| Compound | Space group | System | Method | Remark | Result |
|---|---|---|---|---|---|
| tetragonal Pb<sub>2</sub>Hg<sub>2</sub>ZnSe<sub>5</sub> | I-4m2, #119 | - | r²SCAN | doubtful | orientationally averaged effective hole mass (harmonic average) 0.450 m₀ |
| tetragonal LiMgBN<sub>2</sub> | I-4m2, #119 | - | PBEsol | - | orientationally averaged effective hole mass (harmonic average) 1.162 m₀; Hill-averaged shear modulus G<sub>H</sub> 23.78 GPa; isotropic Young's modulus in the Voigt–Reuss–Hill (VRH) scheme 65.14 GPa; elastic stiffness coefficient c<sub>11</sub> 115.1 GPa; elastic stiffness coefficient c<sub>12</sub> 53.56 GPa |
| trigonal Ca<sub>2</sub>BiI | P3m1, #156 | - | LDA | doubtful | orientationally averaged effective hole mass (harmonic average) 0.689 m₀ |
| monoclinic Cd<sub>2</sub>Pb<sub>4</sub>I<sub>11</sub>Br | Pm, #6 | - | vdW-DF-C09 | - | orientationally averaged effective hole mass (harmonic average) 0.769 m₀ |
| fcc argon | Fm-3m, #225 | under an applied pressure of 6 GPa | LDA | - | orientationally averaged effective hole mass (harmonic average) 1.239 m₀ |
| O | C2/m | at 6 GPa | TASK | doubtful | orientationally averaged effective hole mass (harmonic average) 2.106 m₀ |
| rhombohedral K<sub>3</sub>RbMgP<sub>2</sub> | R3m, #160 | using the K<sub>3</sub>RbCdP<sub>2</sub> cell parameters | PBEsol | - | orientationally averaged effective hole mass (harmonic average) 2.243 m₀ |
| monoclinic BiAsTe<sub>3</sub> | P2<sub>1</sub>/m, #11 | - | PBEsol | - | orientationally averaged effective hole mass (harmonic average) 0.476 m₀ |
| Zn3V2O8 | C2/m | - | r²SCAN | - | orientationally averaged effective hole mass (harmonic average) 2.245 m₀ |
| triclinic ordered Ta<sub>1.5</sub>Nb<sub>0.5</sub>O<sub>3</sub> | P-1, #2 | -1.2% uniaxial deformation along [100] | r²SCAN | - | orientationally averaged effective hole mass (harmonic average) 1.368 m₀; strain energy per atom 1.724 meV atom⁻¹; axial stress under uniaxial loading (tensile positive) -3.122 GPa |
| monoclinic MgSiAsP | C2, #5 | atomic ordering with C2 symmetry | PBEsol | - | orientationally averaged effective hole mass (harmonic average) 0.292 m₀; ΔE relative to the I212121 configuration 0.200 meV atom⁻¹ |
| AlInTe3 | R3m | - | LDA | - | orientationally averaged effective hole mass (harmonic average) 0.341 m₀ |
| tetragonal CsK<sub>2</sub>AsO<sub>4</sub> | I-42m, #121 | -1% uniaxial deformation along [110] | PBEsol | doubtful | orientationally averaged effective hole mass (harmonic average) 3.215 m₀ |
| rhombohedral COSe | R3m, #160 | - | TASK | - | orientationally averaged effective hole mass (harmonic average) 3.409 m₀ |
| Al2Se3S2 | Cm | +1% uniaxial strain along [010] | PBEsol | doubtful: two programs disagree under PBEsol | orientationally averaged effective hole mass (harmonic average) 1.565 m₀ |
| orthorhombic lead(II) zirconate (PbZrO<sub>3</sub>) | Amm2, #38 | shear strain of +4.5% between the [100] and [010] directions | PBEsol | - | orientationally averaged effective hole mass (harmonic average) 0.572 m₀; strain energy per atom 6.178 meV atom⁻¹; shear component of the stress tensor 3.042 GPa |
| C2HgN2Te2 | C2/m | - | rev-vdW-DF2 | doubtful | orientationally averaged effective hole mass (harmonic average) 0.780 m₀ |
| orthorhombic AuS<sub>2</sub>Cl | C222<sub>1</sub>, #20 | +1% uniaxial deformation along [100] | r²SCAN | - | orientationally averaged effective hole mass (harmonic average) 1.454 m₀ |
| C2I4O2Pt2 | C2/c | - | r²SCAN+D3(BJ) | doubtful | orientationally averaged effective hole mass (harmonic average) 1.900 m₀ |
| rhombohedral ordered ZnS<sub>0.6</sub>Se<sub>0.4</sub> | R3m, #160 | uniaxial strain ∥ [0001]: -2.25%, transverse dimensions constant | PBEsol | - | orientationally averaged effective hole mass (harmonic average) 0.360 m₀; strain energy per atom 4.838 meV atom⁻¹; axial stress under uniaxial loading (tensile positive) -3.164 GPa |
| trigonal W<sub>2</sub>Mo<sub>2</sub>SSe<sub>7</sub> | P3m1, #156 | biaxial ε<sub>∥</sub> = +1.5%, (0001) plane | GLLB-SC | - | orientationally averaged effective hole mass (harmonic average) 1.093 m₀ |
| tetragonal AuTaF<sub>6</sub> | P4<sub>2</sub>/mcm, #132 | - | HSE06 | doubtful | orientationally averaged effective hole mass (harmonic average) 2.686 m₀ |
| monoclinic C<sub>14</sub>H<sub>8</sub>S<sub>2</sub> | P2<sub>1</sub>/c, #14 | - | LDA | doubtful | orientationally averaged effective hole mass (harmonic average) 6.402 m₀ |
| hexagonal KScS<sub>2</sub> | P6<sub>3</sub>/mmc, #194 | - | LDA | - | orientationally averaged effective hole mass (harmonic average) 0.529 m₀; Hill-averaged shear modulus G<sub>H</sub> 36.45 GPa; isotropic Young's modulus in the Voigt–Reuss–Hill (VRH) scheme 90.53 GPa; elastic stiffness coefficient c<sub>11</sub> 107.3 GPa; elastic stiffness coefficient c<sub>12</sub> 36.32 GPa |